{"compound": "InGaTe2", "space_group": "R-3m", "system": "Zn substituting for Ga, 1 in 7", "method": "DFT (PBEsol)", "mean density of states in a window of roughly ±0.4 eV centred on EF [states/eV per atom]": 0.385}
{"compound": "TiNbSi4", "space_group": "F222, orthorhombic", "method": "DFT (PBE)", "mean density of states in a window of roughly ±0.4 eV centred on EF [states/eV per atom]": 0.289}
{"compound": "AlB2-type zirconium diboride", "system": "Hf substituting for Zr, 1 out of 8", "method": "MS2", "mean density of states in a window of roughly ±0.4 eV centred on EF [states/eV per atom]": 0.095}
{"compound": "CaZn2AsBi", "space_group": "P3m1, trigonal", "system": "neutral vacancy on the Zn sublattice (4-fold site), supercell of 30 atoms", "method": "DFT (PBE)", "mean density of states in a window of roughly ±0.4 eV centred on EF [states/eV per atom]": 0.171}
{"compound": "MoSi2 (molybdenum disilicide)", "space_group": "Fmmm, orthorhombic", "system": "(110) biaxial strain, ε∥ = +0.75%", "method": "AM05", "mean density of states in a window of roughly ±0.4 eV centred on EF [states/eV per atom]": 0.136}
{"compound": "CuInSnO4", "space_group": "Imma", "system": "neutral In vacancy, 28-atom cell", "method": "DFT-LDA", "mean density of states in a window of roughly ±0.4 eV centred on EF [states/eV per atom]": 0.425, "DOS spin polarization near EF [%]": -2.42, "total spin moment per cell [μ_B]": 0.149, "largest atomic spin magnetic moment [μ_B]": 0.024}
{"compound": "ZrTaSi2", "space_group": "R-3m, rhombohedral", "system": "Mo substituting for Zr, 1 out of 7", "method": "AM05", "mean density of states in a window of roughly ±0.4 eV centred on EF [states/eV per atom]": 0.454}
{"compound": "Zr4Co7Si6", "space_group": "Im-3m", "system": "Pt substituting for Co (6-fold site), 1 in 14", "method": "DFT-LDA", "remark": "doubtful", "mean density of states in a window of roughly ±0.4 eV centred on EF [states/eV per atom]": 0.439}